transition-state theory on rev-vdW-DF2 on r2SCAN+rVV10 geometries run on carbon-doped oxide (SiCOH) with two CH3 for every three Si (amorphous Si27C18O45H54 model), one HF molecule (remark: not checked against measurements; the glass is a bond-switching model; may hold only below about 10^3 Pa; uncertain by an order of magnitude or more; a real film may be far more permeable; in some cells what the saddle joins is unconfirmed, or a lower path may be missing, or the top is approximate, as no saddle converged, or the gas only turns or shifts at the saddle, or one of the path's saddles is unconfirmed, so the barrier may be too low) finished: log₁₀[P/(mol m⁻¹ s⁻¹ Pa⁻¹)] for the dilute gas at 25 °C, 5-cell median = -11.5